Simulation summary

Compound	Symmetry	System	Method	Remark	Result
Al5GaN6	P31m	-	DFT-PBEsol	-	harmonic average of the effective mass of holes over crystal directions 0.639 m0; modulus of rigidity (Hill average) 117.5 GPa; modulus of elasticity (Hill average) 294.7 GPa; elastic tensor component C11 374.3 GPa; elastic tensor component C12 135.5 GPa
Sc4InN5	I4/mmm	-	HSE03	-	computed lowest direct band-gap energy E_dir 1.058 eV
orthorhombic In₄Al₂B₂Sb₃As₅	#38	-	MACE-MPA-0 (machine-learned potential)	-	B0 55 GPa
rhombohedral zirconium vanadium tungsten carbide ZrVWC₂(11-20)	#160	d_slab = 6.2 Å	DFT-r2SCAN	-	work function 3.52 eV
cubic Na₃Bi	-	Ge substituting for Bi, substitution level 1/8	HSE06+D3(BJ)	doubtful: the moment doesn't fit the electron count, so bands are partly filled on this k-mesh	computed HOMO-LUMO gap 0.000 eV; total spin magnetic moment of the cell 1.25 Bohr magnetons; largest atomic spin magnetic moment 0.319 Bohr magnetons
rhombohedral ordered AlP₀.₇₅Sb₀.₂₅(11-20)	#160	d_slab = 6.0 Å	DFT-r2SCAN	-	IP 5.26 eV
trigonal hafnium titanium tin oxide HfTiSn₂O₈	#156	-	DFT-r2SCAN	-	computed band gap 4.35 eV
monoclinic NbOBrI	#5	-	PBE+D3(BJ)	-	lattice constant a 15.07 Å; cell parameter along the b axis 3.885 Å; c-axis lattice parameter 7.190 Å; density 5.227 g/cm³; average distance from each atom to its closest neighbor 2.286 Å; angle between the a and c axes of the conventional cell 107.6 deg